Within r²SCAN, a Sc substitutional on In in Ti3InS6 (space group R-3) (sublattice concentration 1/4) is found to have a lattice parameter along the a axis of 5.940 Å, a unit-cell edge length c of 19.84 Å, a ⟨d⟩ from the doped site to its 6 NNs of 2.627 Å and a change in average atomic volume of -13.08 %. Fe6IrGa (space group R-3m) was studied in PBEsol, where its lattice parameter along the a axis equals 4.067 Å and its unit-cell edge length c equals 19.85 Å. PtNiZn3 (110) (space group C2/c) (8.2 Å slab) was studied in HSE12 (remark: doubtful: it includes the strain energy of another functional's geometry), where its γ_surf equals 1.49 J/m². A neutral Mo vacancy in TaNb2W2Mo (space group Amm2) (periodic cell with 24 atoms) was studied in r²SCAN, where its electronic density of states near the Fermi level (within about 0.4 eV) equals 0.789 states/eV per atom. Sn3GeO8 (space group Immm) was studied in PBEsol, where its theoretical largest gap near EF equals 0.886 eV and its theoretical HOMO-LUMO energy gap ΔEHL equals 0.886 eV. Within HISS, LaAu2GaSi (100) (space group P4/nmm) (10.8 Å slab) (remark: doubtful: it includes the strain energy of another functional's geometry) is found to have a γ_surf of 1.26 J/m². Within PBEsol, a (010) surface slab of NbW (around 11 Å thick, {100} surface in the parent cubic setting) is found to have a lattice parameter along the a axis of 4.521 Å, a lattice parameter b of 9.066 Å, a mean nearest-neighbour distance of 2.646 Å and a vertical height h between the lowest and highest atoms of 9.643 Å. Within PBEsol, SrRuFeO6 (11-20) (space group P312) (5.0 Å slab) is found to have an IP of 5.55 eV. Within HSE03+SOC, Tl5F3Br2 (010) (space group C2/m) (4.3 Å slab) is found to have an IP of 5.68 eV. The (010) surface of GaAlN2 (space group Pna21) (9.4 Å film) was studied in EV93, where its IP equals 5.32 eV. Within LDA, TiRuRhZn (110) (space group P4mm) (8.6 Å slab) is found to have an electronic density of states near the Fermi level (within about 0.2 eV) of 0.647 states/eV per atom. Within PET-OMAD-S (machine-learned potential), Zr2InAl (space group P4/mmm) is found to have a GH of 55.43 GPa, a polycrystalline Young's modulus (Hill) of 141.1 GPa, an elastic stiffness coefficient c11 of 164.9 GPa, an elastic stiffness coefficient c12 of 69.94 GPa, an elastic stiffness coefficient c13 of 75.36 GPa and an elastic stiffness coefficient c33 of 159.7 GPa. Within r2SCAN+D3(BJ), a sheet of H3OBr (space group R3m) (1 layer) (remark: doubtful) is found to have an electron affinity (EA) of 2.08 eV. A neutral Ta vacancy (site 2 of 2) in ZrTa2Pt2Se10 (space group P3m1) (45-atom supercell, referenced to the pure elements) was studied in PET-OMat-S (machine-learned potential) (remark: doubtful: it includes the strain energy of another functional's geometry), where its defect formation enthalpy ΔHf equals 2.72 eV. SnGe3C2 (space group P3m1) was studied in r²SCAN, where its volume per atom equals 17.0 Å³ per atom. Within PBEsol+SOC, KCeSe4 (100) (space group P4/nbm) (6.3 Å slab) is found to have a magnetization M of 0.16 μB/atom. Within r²SCAN, Co2AlSi (110) (space group Fm-3m) (3.9 Å slab) (remark: doubtful) is found to have a vacuum work function of 4.75 eV. An I substitutional on Se in a sheet of PtSSe (sublattice concentration 1/12) was studied in r²SCAN (remark: doubtful), where its vacuum work function equals 5.17 eV. Within HSE06, SrRuZnP (space group P4/nmm) is found to have a theoretical bandgap of 0.00 eV. ZrGa2Al3 (001) (space group C2/c) (15.6 Å slab) was studied in r2SCAN+SOC, where its electronic density of states near the Fermi level (within about 0.2 eV) equals 0.266 states/eV per atom. Within HSE06, CaLaCuTe3 (010) (space group P2_1/m) (6.4 Å slab) is found to have an electron affinity (EA) of 3.49 eV. Within PBEsol, InAl2Sb3 (010) (space group Cc) (13.3 Å slab) is found to have an IP of 4.74 eV. Within r²SCAN, Cs2Bi2O5 (space group P1) is found to have a formation energy from the elements of -1.33 eV per atom. A Te substitutional on Cl in Rb2KRhCl6 (space group P-3m1) (sublattice concentration 1/18) was studied in r2SCAN+rVV10, where its M_tot per cell equals 1 μB and its largest local spin magnetic moment μ_spin equals 0.422 μB. The (11-20) surface of SrAl2H2 (space group P-3m1) (13.5 Å film) was studied in LDA, where its vacuum work function equals 3.95 eV. LaCrCl2F4 (space group I4/mmm) was studied in PBEsol (remark: doubtful: the cell and its end members may not have kept one structure), where its formation energy referenced to the Fm-3m phases of LaCrF6 and LaCrCl6 equals -3.123 meV/atom. Within PBEsol, the (101) surface of scheelite SrWO4 (space group I41/a) (9.8 Å film) is found to have an electron affinity (EA) of 1.24 eV. The (110) surface of Ni2AuCu (space group P4mm) (5.7 Å film) was studied in BEEF-vdW, where its vacuum work function equals 5.16 eV. GaAl7Sb8 (space group Pmm2) was studied in r²SCAN, where its formation energy from the elements equals -0.25 eV per atom. A Rh substitutional on W in 2H-tungsten diselenide (25% Rh doping) was studied in PBEsol+DMFT, where its long-time d-shell moment in the paramagnet (maximum over sites) equals 0.113 μB and its highest instantaneous on-site magnetic moment of the d electrons equals 1.249 μB. Pd4Ni2Pt3 (space group Fmm2) was studied in HSE06, where its electronic density of states near the Fermi level (within about 0.4 eV) equals 0.440 states/eV per atom, its spin polarization around the Fermi energy equals -26.56 % and its largest local spin magnetic moment μ_spin equals 1.413 μB. A neutral Cu interstitial in RhTaO4 (space group P2/c) (48-atom cell) was studied in r²SCAN, where its largest displacement of a host atom equals 0.147 Å.